LiInNpCl6 (P-31c), 237Np Mössbauer spectrum by r²SCAN => Np isomer shift δ (vs. NpAl₂) -4 mm/s